First-principles data

[r²SCAN] V_O + N near the interface of a-Al2O3 on a-In3GaZn2O8, 2.6 Å into the amorphous In3GaZn2O8 from interface 1 (remark: one site in one model; not checked against measurements): binding energy of N relative to a free N atom (positive if bound), charge state +1 before and after binding = 2.63 eV, binding energy of N relative to a free N atom (positive if bound), charge state 0 before and after binding = 3.75 eV
[r²SCAN+rVV10//rev-vdW-DF2] CH4(ads) on TiSi2(021) (C49 structure, Si termination, a < c < b) (remark: the same calculation in rev-vdW-DF2 missed its lab check on binding energies): ΔG of adsorption at 200 °C and a pressure of 10 Pa, harmonic adsorbate model = 0.68 eV, ΔG of adsorption at 300 °C and a pressure of 10 Pa, harmonic adsorbate model = 0.83 eV, ΔG of adsorption at 400 °C and a pressure of 10 Pa, harmonic adsorbate model = 0.98 eV
[r²SCAN] θ-Al2O3 (C2/m), N on O's site next to a vacancy of O, in its lowest form at each charge (remark: not checked against measurements): lowest diagonal component of the elastic dipole tensor in its principal axes, for charge state -1 and a Fermi level at the valence band edge (positive if it swells the crystal) = -2.1 eV, P2 (principal elastic dipole components ordered P1 ≤ P2 ≤ P3, positive = expansive), q = -1, EF = E_VBM = 2.1 eV, highest principal component of the elastic dipole tensor, P_max (charge state -1, Fermi level at the valence band maximum, positive for expansion of the host) = 5.1 eV
[ωB97M-V//ωB97X-D3(BJ)] gaseous Fe(CO)3(NH3), name: amminetricarbonyliron (remark: not checked against measurements): ionisation energy (vertical) = 6.86 eV, vertical electron affinity = 0.08 eV